DFT results

Task: estimate the r²SCAN+rVV10 result for RbBr·H2O [Pmma].
Answer: Br 4p electron count per atom (filled states) 5.7 and band center ε_4p − E_VBM of occupied Br states -0.33 eV

Task: estimate the r²SCAN+U result for CaTiV(PO4)3 [Cc].
Answer: absolute value of eQV_zz/h at the titanium nucleus 1.64 MHz, highest nuclear quadrupole resonance frequency of titanium 0.347 MHz, vanadium electric field gradient (Vzz) -7.03 ×10²¹ V/m², asymmetry parameter of the electric field gradient at V 0.97, absolute value of eQV_zz/h at the vanadium nucleus 8.84 MHz and highest nuclear quadrupole resonance frequency of vanadium 1.70 MHz

Q: What does DFT (r2SCAN) give for LuCoC [P4_2/mmc]?
A: The average atomic basin volume of lutetium from Bader analysis is 13.6 Å³, the average atomic basin volume of cobalt from Bader analysis is 16.0 Å³ and the average atomic basin volume of carbon from Bader analysis is 13.2 Å³.

Task: estimate the DFT (r2SCAN) result for ScNi2Al2 [P4/nmm].
Answer: ε2 at 3 eV excluding the intraband (Drude) term 12 and ε2 at 5 eV excluding the intraband (Drude) term 7.2

Task: estimate the DFT (r2SCAN) result for Ca2Au6Zn3 [R-3c].
Answer: shortest Au–Zn distance 2.59 Å and shortest Ca–Au distance 3.17 Å

Q: What does DFT (r2SCAN) give for Mn2Pd6B [Fm-3m]?
A: The ε2 at 3 eV excluding the intraband (Drude) term is 11 and the ε2 at 5 eV excluding the intraband (Drude) term is 5.3.

Task: estimate the hybrid DFT (HSE06) result for ZnNiF5 [C2/c].
Answer: largest absolute integrated magnetization in any Ni atomic sphere 0.88 Bohr magnetons

Task: estimate the DFT (r2SCAN) result for Y3RhIr2ZnSn2 [Amm2].
Answer: atomic volume 20.4 Å³/atom

Q: What does DFT (r2SCAN) give for La5Ru3Al2 [I2_13]?
A: The rigidity modulus is 23.6 GPa, the E is 63.8 GPa, the negative ratio of transverse to axial strain is 0.35, the density ρ is 7.09 g cm⁻³, the modulus of hydrostatic compression is 72.3 GPa and the AU is 0.39.

Q: What does DFT (r2SCAN) give for TiCoRuGa [F-43m]?
A: The ε2 at 0.5 eV excluding the intraband (Drude) term is 16, the ε2 at 0.75 eV excluding the intraband (Drude) term is 15, the ε2 at 1 eV excluding the intraband (Drude) term is 27, the ε2 at 1.25 eV excluding the intraband (Drude) term is 30, the ε2 at 1.5 eV excluding the intraband (Drude) term is 30 and the ε2 at 2 eV excluding the intraband (Drude) term is 24.

Task: estimate the DFT (r2SCAN) result for Fe4IrAl5 [Pmmm] (remark: metallic, and in good metals electrons carry most of the heat).
Answer: B/G 1.65, compressional wave velocity 6.07 km s⁻¹, transverse sound velocity 3.51 km s⁻¹, Debye-averaged speed of sound 3.90 km s⁻¹, ΘD 499 K and minimum lattice thermal conductivity 1.3 W/(m K)

Task: estimate the DFT (r2SCAN) result for NiPtCuAl [F-43m].
Answer: net magnetic moment μ 0.05 μB/atom